We ran r²SCAN (VASP) on As on In's site at the intrinsic stacking fault on (111) in InAs (F-43m) (charge 0) and found that its Q$_{Bader}$(As), site nearest the fault plane is 0.3 e, its closest As–As contact distance (site nearest the fault plane) is 2.635 Å, its off-center displacement of As at the site closest to the fault plane is 0.01 Å, its arsenic Bader net charge away from the fault (bulk-like site) is 0.3 e, its shortest arsenic–arsenic interatomic distance well away from the fault is 2.633 Å and its As off-site displacement (far from the fault plane) is 0.00 Å.
When the reaction Ru(PhEt)* → Ru(cyclo[C(CHCH3)CHCHCHCHCH])* + H* on Ru(10-11) (PhEt: ethylbenzene) is calculated with r²SCAN+rVV10//rev-vdW-DF2 (remark: this method puts whole depositions too far uphill), the surface reaction energy ΔE, each adsorbate in its own cell is -1.00 eV.
We ran r²SCAN+rVV10 on Ir adatom on free-standing 1T-phase PtSe$_{2}$ monolayer with a single Pt monovacancy (adsorption site on approach from below) and found that its QTAIM charge of Ir is 0.20 e, its Hirshfeld spin population of Ir, N↑ − N↓ is 0.12 μB, its net spin moment is 1 μB and its shortest Ir-Se distance is 2.38 Å.
We ran RPBE-D3//r²SCAN+rVV10 on GeI$_{4}$ on α-cristobalite SiO$_{2}$(101) with 4.9 single silanols per nm² (non-dissociative adsorption, θ = 0.61 nm⁻²) (remark: the same calculation in r2SCAN+rVV10 missed its lab check) and found that its adsorption energy (negative if bound) is -0.61 eV.
We ran r²SCAN ΔSCF on a Zn atom (neighbours O at 1.99, 2.00, 2.04 and 2.06 Å; nearest metal Zn at 3.05 Å; 3.54 Å from the defect) at interstitial H (charge +1; as a hydroxyl; nearest metals Zn at 2.5 Å, In at 2.6 Å, Ga at 2.6 Å, In at 3.3 Å and Ga at 3.4 Å) in a-In–Ga–Zn–O with cation ratio In:Ga:Zn = 4:2:3 (remark: not checked against measurements; a learned potential made the glass; includes a lasting rearrangement of the glass; without the cell's charged background, about 0.2 eV higher per unit of positive charge) and found that its Zn 2p core-level shift (CLS) from the mean Zn binding energy in the pristine film is 0.24 eV.
When polar orthorhombic (Pca21) Hf$_{0.5}$Zr$_{0.5}$O$_{2}$ with Fe on 6.25% of the cation sites and compensating vacancies on 1.56% of the O sites (0 GPa, Hf$_{15}$Zr$_{15}$Fe$_{2}$O$_{63}$ quasirandom supercell, single configuration) is calculated with HSE06 (remark: not checked against measurements), the bulk modulus (Voigt–Reuss–Hill average) is 189 GPa and the G$_{H}$ is 101 GPa.
When the aqueous conversion of [HfF(OH)(H2O)5]²⁺ (capped trigonal prismatic, singlet) to [HfF(OH)(H2O)6]²⁺ (dodecahedral, singlet) (balanced by liquid water) is calculated with ωB97M-V/SMD//B3LYP-D4 with 12 explicit outer waters and a learned potential's vibrations (remark: not checked against measurements; unsure by about 10 kJ/mol), the standard Gibbs free energy change at 25 °C is 6.0 kJ/mol.
We ran rev-vdW-DF2 on the surface reaction CH$_{3}$OH_ads → CH$_{3}$O_ads + H_ads on single-crystal Mo(321) and found that its stretched O-H bond length in the TS geometry (bond breaking) is 1.30 Å, its absolute value of the transition-state imaginary frequency, frozen slab is 1385 1/cm, its total net Bader charge of the adsorbed species in the TS geometry is -0.43 e and its ZPE correction to E$_{a}$,fwd is -0.20 eV.
We ran transition-state theory on rev-vdW-DF2//r²SCAN+rVV10 on the reaction O-H* + Hf(NMe2)4 → O-Hf(NMe2)3* + HNMe2 (Hf(NMe2)4 = tetrakis(dimethylamido)hafnium) at a full inhibitor layer of 3-hexyne (bound by hexyne + H* → C6H11*; 2.5 per nm²), less one molecule per cell, on amorphous HfO2 with 6.7 OH per nm² (1.19 nm² cell, gas at 10 Pa) (remark: not checked against measurements; one patch of a glass that a learned potential made; with estimated vibrations) and found that its Arrhenius activation energy E$_{a}$ with the adsorbed state as initial state, T = 250 °C is 0.31 eV, its base-10 logarithm of the unimolecular rate constant from the adsorbed state in s⁻¹ at 250 °C is 5.1, its common logarithm of the rate coefficient for the reverse process (per second) at 250 °C is 6.0 and its decadic logarithm of the reaction probability per incident molecule at 250 °C is -6.8.
When a carbon substitutional on aluminum in sapphire (Al$_{2}$O$_{3}$) (defect charge +1, C in a relaxed off-site position, scattering by free carriers excluded, 1e20 defects per cm³, mean over crystal directions) is calculated with HSE06 (partly with r²SCAN force constants) + T-matrix and Boltzmann transport (remark: the same calculation in r2SCAN missed its lab check on dopants that give free carriers; the defect's scattering is probably a little low), the lattice thermal conductivity reduction at 300 K is 23 % and the Δ(1/κ) at 300 K is 7.9 m K/kW.
We ran r²SCAN on interstitial O in loosely packed, low-density amorphous InGaZnO$_{4}$ (4.75 g/cm³) (charge 0, as a peroxide ion, with O bonded to Zn at 1.95 Å, In at 2.15 Å, and O bonded to Zn at 2.12 Å, In at 2.29 Å, In at 2.31 Å) (remark: a learned potential made the glass) and found that its r(O–O) is 1.532 Å, its largest harmonic vibrational wavenumber with only the defect atoms free to move is 810 1/cm and its mean Bader charge on those oxygen atoms is -0.70 e.
When polar orthorhombic (Pca21) HfO2 with In on 18.8% of the cation sites and compensating vacancies on 4.69% of the O sites (stress-free, one quasi-random Hf26In6O61 cell, single domain, axis 1 the long one and 3 along the polarization as counted from fluorite) is calculated with r²SCAN (remark: not checked against measurements; the polar phase is strongly distorted; functionals disagree widely), the piezoelectric modulus d$_{33}$ is 1.1 pm/V and the d33,f piezo coefficient of a clamped thin film (c-axis direction) is 0.22 pm/V.